Simulation summary

We ran DD-PBE0 on HSE06 geometries on magnesium on the silicon site complexed with boron on the carbon site in 4H-carborundum (4H polytype, charge 0, spin 1/2, on the hexagonal site of Si and the quasi-cubic site of C, about C1 symmetry, nucleus: Si with 4 C at 1.86 to 1.89 Å, 1.86 Å from the atom with the most spin, the higher in isotropic coupling's size of 2 such) (remark: this charge is never the stable one) and found that its net spin on the atom (in its Voronoi cell) is 0.005 electrons.

We ran r2SCAN on silver on the hafnium site in t-hafnium(IV) oxide (remark: the spin is unsure) and found that its local moment on the Ag atom (charge -4, in its PAW sphere) is 0.01 μB.

When an Al atom (bonded to 5 O at 1.77 to 2.09 Å; 4.6 Å from the defect's centre; 1.8 Å into the amorphous Al2O3 from the interface) at interstitial H (charge +1; 0.1 Å into the amorphous Al2O3 from the interface) in a stack of amorphous Al2O3/amorphous SiO2 heterostructure is calculated with HSE06 (remark: one small model of the interface; includes a wider rearrangement of the stack), the intrinsic-atomic-orbital (IAO) charge of Al (ground state) is 1.33 e.

We ran DD-RSH-CAM on lithium on the strontium site in Aurivillius-phase strontium bismuth tantalum oxide [Cmc21, #36] (remark: a charge may not be stable; this method missed its lab check on levels) and found that its zero phonon line (electron capture at charge 0) is 3.33 eV, its relaxation energy (electron capture at charge 0) is 1.46 eV, its mean phonon energy (electron capture at charge 0) is 54 meV, its lower bound on the Huang Rhys factor (electron capture at charge 0) is 26.8, its classical barrier to nonradiative capture (electron capture at charge 0) is 0.60 eV and its emission peak if radiative (electron capture at charge 0) is 1.87 eV.